## ordered Sn$_{0.125}$Ge$_{0.375}$Si$_{0.5}$ (I$\bar{4}$2m)
r²SCAN results
bulk elastic modulus: 78 GPa